compound; case; method; remark; d_min(Re–F), q = +1 [Å]; Re dopant offset from the lattice site at q = +1 [Å]; d_min(Re–F), q = 0 [Å]; Re dopant offset from the lattice site at q = 0 [Å]; d_min(Re–F), q = -1 [Å]; Re dopant offset from the lattice site at q = -1 [Å]
beta-yttrium(III) fluoride; Re substitutional on Y (Re(Y)); HSE06; this charge state isn't settled; 1.95; 0.47; 1.99; 0.61; 2.35; 0.08